Calculated properties

fluorinated bixbyite In$_2$O$_3$(111), F areal density 3.4 × 10¹⁴ cm⁻², ligand transfer F* + Al(CH3)3 → CH3* + AlF(CH3)2, which hands CH3 to a top In atom (originally bonded to 3 O and 3 F; already with 1 CH3 in place of as many F), 1.78 nm² cell by RPBE//r²SCAN+rVV10 (remark: r2SCAN+rVV10 missed its lab check on barriers; a higher saddle may lie on the way; other bonds change too; the barrier may be largely the molecule's release from another site; the reagent may bind far more strongly at the surface's O) -> activation barrier (from the adsorbed state) 1.23 eV, overall barrier (largest rise from any state to a later one, desorption included) 1.23 eV
a-SiO$_2$ (1.4 free OH nm⁻²), etch step (*O)3Si(OH) + HF(g) + H2O(g) → (*O)3SiF + H2O(g) + H2O(g) (HF replacing OH, with H2O as the proton's relay), at the Si that starts bonded to O at 1.62, O at 1.63, O at 1.65 and O at 1.66 Å, whose 1.62 Å bond breaks, 1.45 nm² cell by HSE06-D3(BJ)//r²SCAN+rVV10 (remark: r2SCAN+rVV10 missed its lab check on barriers; one patch of a glass that a learned potential made; one site of one small amorphous model; the surface is metastable, as it has a lower form) -> activation barrier (from the adsorbed state) 0.76 eV, transition-state energy (relative to the separated reactants) -0.47 eV, reverse barrier (from the adsorbed products) 0.59 eV, overall barrier (largest rise from any state to a later one, desorption included) 0.87 eV
NH$_2$/NH-terminated β-Si$_3$N$_4$(0001) (6.0 and 6.0 nm⁻², respectively), reaction N-SiHCl2* + NH2 → N-SiCl2* + NH3 (hydrogen abstraction by a radical; following N-H* + SiHCl3 → N-SiHCl2* + HCl; the grafted Si is bonded to one NH of the surface), 1.50 nm² cell by HSE06-D3(BJ)//r²SCAN+rVV10 with a CCSD(T) cluster correction (remark: not checked against measurements) -> activation barrier (from the adsorbed state) 0.27 eV, transition-state energy (relative to the separated reactants) 0.06 eV, reverse barrier (from the adsorbed products) 1.04 eV, overall barrier (largest rise from any state to a later one, desorption included) 0.27 eV
uncovered (010) surface of beta-phase Ga$_2$O$_3$, etch step *OH + *OH → *O + H2O(g) (H2O forming from OH and a neighbouring OH; once the site has reacted with 2 HCl), 1.37 nm² cell by HSE06-D3(BJ)//r²SCAN+rVV10 (remark: not checked against measurements; a higher saddle may lie on the way; the initial surface may have a lower form; the saddle covers only a later part of the step; the surface is metastable, as it has a lower form) -> activation barrier 1.49 eV
Ge(100)-(2×1), with one SH and one H on each dimer, and every SH on the same side of the row, etch step (*Ge)2(*GeH)Ge(SH) + H2O(g) → (*Ge)2Ge(OH)(SH) + *GeH2 (H2O breaking the Ge-Ge dimer bond), at a site where one Ge atom starts bonded to S at 2.26, Ge at 2.45, Ge at 2.46, Ge at 2.50 Å, 1.28 nm² cell by r²SCAN+rVV10 (remark: this method missed its lab check on barriers) -> activation barrier (from the adsorbed state) 1.30 eV, transition-state energy (relative to the separated reactants) 0.89 eV, reverse barrier 0.94 eV
a-GeSe$_2$, reaction Se-Se + H2 → Se-H + H-Se of one molecule with one Se-Se bond, at the bond with the lowest transition state found by rev-vdW-DF2 on r²SCAN+rVV10 geometries (remark: barely checked against measurements; a learned potential made the glass; probably about 0.2 eV too low, to judge by coupled cluster on molecules; a higher saddle may lie on the way) -> activation barrier (from the molecule's lowest state beside the bond) 0.96 eV
(0001)-oriented α-Al$_2$O$_3$ with a hydroxylated surface, 15.3 bridge-bonded OH per nm², reaction O-AlEt2* + H2O2 → O-AlEt(OEt)* + H2O (oxidant's insertion; following O-H* + AlEt3 → O-AlEt2* + C2H6; the grafted Al is bonded to one O and one OH of the surface), 1.37 nm² cell by r²SCAN+rVV10 (remark: not checked against measurements) -> activation barrier (from the adsorbed state) 0.31 eV, transition-state energy (relative to the separated reactants) -0.56 eV, reverse barrier (from the adsorbed products) 4.44 eV, overall barrier (largest rise from any state to a later one, desorption included) 0.50 eV
sixfold-coordinated site on ScF$_3$(100), ligand transfer F* + Si(CH3)4 → CH3* + SiF(CH3)3, which hands CH3 to a top Sc atom (originally bonded to 6 F), 1.62 nm² cell by RPBE//r²SCAN+rVV10 (remark: r2SCAN+rVV10 missed its lab check on barriers) -> activation barrier (from the adsorbed state) 2.40 eV, transition-state energy (relative to the separated reactants) 2.30 eV, reverse barrier (from an intermediate) 1.05 eV, overall barrier (largest rise from any state to a later one, desorption included) 2.40 eV